| crystal | symmetry | case | theory | remark | result |
|---|---|---|---|---|---|
| CsMnO₄Rb₂ | I4̄2m, no. 121 | 1 GPa | rMS-RPBEl | - | calculated bandgap energy 2.09 eV |
| As₃La₂NiRh₄ | P4̄m2, no. 115 | - | HSE06 | doubtful: it includes the strain energy of another functional's geometry | E_form -1.07 eV per atom |
| Lu₃Ni₂Pd | P4/mmm, no. 123 | under biaxial strain of +1% in the (100) plane | r²SCAN | - | calculated bandgap energy 0.00 eV |
| AuSn4P2 | C2/m | - | LDA | - | electronic DOS in a window of about ±0.2 eV centered on the Fermi energy 0.317 states/eV per atom |
| PbPd₇ | Fm3̄m, no. 225 | 8 GPa | PBEsol+DMFT | - | largest persistent d-electron local moment in the paramagnet 0.075 μB; instantaneous d-shell moment (maximum over sites) 0.710 μB; quasiparticle mass renormalization 1.129 |
| Au₂N₄SeTe | P1̄, no. 2 | P1̄ configuration, 67% heteroatomic pairs | rev-vdW-DF2 | doubtful: the cell isn't fully relaxed | volume per atom 25.4 Å3/atom |
| NbGe2 | Pnma | - | HSE12 | - | electronic DOS in a window of about ±0.4 eV centered on the Fermi energy 0.386 states/eV per atom |
| beta-NTa₂ | - | under biaxial strain of +1.5% in the (0001) plane | PET-OMat-S (machine-learned potential) | - | volume per atom 13.7 Å3/atom |